Simulation summary

With HSE06 on r²SCAN geometries, we obtain for a Zn atom (bonded to 3 O; to 4 O without the defect; 2.74 Å from the defect) at interstitial H (charge -1; as a hydroxyl; nearest metals Ga at 2.4 Å, Ga at 2.5 Å, Zn at 2.5 Å, Zn at 2.7 Å and In at 2.9 Å) in amorphous InGaZnO4 of low density (5.53 g/cm³) (remark: such values missed their lab check; a learned potential made the glass; metals trap two of the electrons, and in HSE06 such forms are almost never as stable as charge +1; includes a lasting rearrangement of the glass) a ⁶⁷Zn quadrupolar coupling constant C_Q of 53.9 MHz.
Calculations on a Zn atom (bonded to 4 O; 3.11 Å from the defect) at an O vacancy (charge 0; the missing O was bonded to 3 Ga; nearest metals Ga at 1.6 Å, Ga at 1.7 Å, Ga at 2.4 Å, Ga at 2.8 Å and Zn at 3.1 Å) in amorphous Ga-Zn-O with Ga:Zn = 2:1 with HSE06 on r²SCAN geometries (remark: such values missed their lab check; a learned potential made the glass; includes a lasting rearrangement of the glass) yield a ⁶⁷Zn quadrupolar coupling constant C_Q of -20.5 MHz.
Calculations on a Zn atom (bonded to 4 O; 2.38 Å from the defect) at interstitial H (charge +1; as a hydroxyl; nearest metals Zn at 2.4 Å, Zn at 2.5 Å, In at 2.8 Å, Ga at 3.0 Å and In at 3.1 Å) in a-InGaZnO (In:Ga:Zn = 2:1:2) with HSE06 on r²SCAN geometries (remark: such values missed their lab check; a learned potential made the glass) yield a ⁶⁷Zn quadrupolar coupling constant C_Q of -20.1 MHz.
Calculations on a Zn atom (bonded to 4 O; 3.25 Å from the defect) at an O vacancy (charge +2; the missing O was bonded to 1 In, 1 Ga and 1 Zn; nearest metals Ga at 1.9 Å, In at 2.1 Å, Zn at 2.3 Å, Zn at 3.2 Å and Zn at 3.3 Å) in amorphous In-Ga-Zn oxide (In:Ga:Zn = 1:1:4) with HSE06 on r²SCAN geometries (remark: such values missed their lab check; a learned potential made the glass; includes a lasting rearrangement of the glass) yield a ⁶⁷Zn quadrupolar coupling constant C_Q of 16.8 MHz.
With DFT-r2SCAN, we obtain for a Zn atom (bonded to 4 O; 3.62 Å from the defect) at an O vacancy holding one H (charge +1; as H on metal; the missing O was bonded to 1 In and 4 Zn; nearest metals Zn at 1.8 Å, Zn at 2.2 Å, In at 2.2 Å, Zn at 2.6 Å and Zn at 2.7 Å) in amorphous In-Zn-O with In:Zn = 1:5 (remark: such values missed their lab check; a learned potential made the glass) a ⁶⁷Zn quadrupolar coupling constant C_Q of -22.7 MHz and a quadrupole asymmetry parameter η of 0.54.
Calculations on a Zn atom (bonded to 4 O; 3.37 Å from the defect) at an O vacancy (charge +2; the missing O was bonded to 1 In and 3 Zn; nearest metals Zn at 2.1 Å, In at 2.2 Å, Zn at 2.3 Å, Zn at 2.4 Å and In at 3.4 Å) in amorphous In-Zn-O with In:Zn = 1:3 with LAK on r²SCAN geometries (remark: such values missed their lab check; a learned potential made the glass; includes a lasting rearrangement of the glass) yield a ⁶⁷Zn quadrupolar coupling constant C_Q of -19.8 MHz.
With DFT-r2SCAN, we obtain for a Zn atom (bonded to 4 O; to 5 O without the defect; 2.56 Å from the defect) at an O vacancy holding one H (charge -1; as H on metal; the missing O was bonded to 2 In and 2 Zn; nearest metals Zn at 2.0 Å, In at 2.3 Å, In at 2.4 Å, Ga at 2.5 Å and Zn at 2.6 Å) in amorphous In-Ga-Zn oxide (In:Ga:Zn = 3:1:1) (remark: such values missed their lab check; a learned potential made the glass; it may ionize in a larger cell; metals trap two of the electrons, and in HSE06 such forms are almost never as stable as charge +1) a ⁶⁷Zn quadrupolar coupling constant C_Q of 15.2 MHz and a quadrupole asymmetry parameter η of 0.61.
Calculations on a Zn atom (bonded to 4 O; 3.84 Å from the defect) at an O vacancy holding one H (charge -1; as H on metal; the missing O was bonded to 2 Ga and 2 Zn; nearest metals Ga at 1.5 Å, Ga at 1.6 Å, Zn at 1.9 Å, Zn at 2.4 Å and Zn at 2.9 Å) in amorphous Ga-Zn-O with Ga:Zn = 1:1 with DFT-r2SCAN (remark: such values missed their lab check; a learned potential made the glass; metals trap two of the electrons, and in HSE06 such forms are almost never as stable as charge +1) yield a ⁶⁷Zn quadrupolar coupling constant C_Q of -21.7 MHz and a quadrupole asymmetry parameter η of 0.60.